CaGeP2 (space group #122) / DFT-PBEsol / static dielectric constant 24
CsYBiH (space group #156), lattice fixed to that of CsInBiH / DFT-PBEsol / static dielectric constant 9
RbCu3SSe (space group #156) / DFT-PBEsol / static dielectric constant 8
Mg2SnSiAs4 (space group I-4) / DFT-PBEsol (remark: doubtful) / static dielectric constant 14
Na2InAlSe4 (space group I-4) / DFT (r2SCAN) / static dielectric constant 8
LiCuInAlTe3S (space group #1) / DFT-PBEsol (remark: doubtful) / static dielectric constant 11
Ca3SnF2 (space group #63), +1.6% equibiaxial strain in (001), other strain components zero / DFT-PBEsol (remark: doubtful) / static dielectric constant 26
LiBiOSe (space group #129), -2.25% equibiaxial strain in (001), other strain components zero / DFT-PBEsol / static dielectric constant 36
LiIrSe2 (space group R-3m) / DFT (r2SCAN) (remark: doubtful) / static dielectric constant 39
ordered Ga0.2Al0.8N (space group #44) / r²SCAN+D3(BJ)-ATM / static dielectric constant 8
Cu3VS3Se (space group #160), under uniaxial strain of -0.75% in the [11-20] direction / DFT (r2SCAN) / static dielectric constant 7
BaSrSn2N4 (space group I-4) / DFT (r2SCAN) / static dielectric constant 16
LuSeF (space group P4/nmm) / DFT (r2SCAN) / static dielectric constant 18
Sr2ZnO2Br2 (space group #12) / DFT (r2SCAN) / static dielectric constant 11
Mg3ScGaO6 (space group #160) / DFT (r2SCAN) / static dielectric constant 11
Li2CdSnS4 (space group #121), +1.5% (001) biaxial strain / DFT-PBEsol / static dielectric constant 9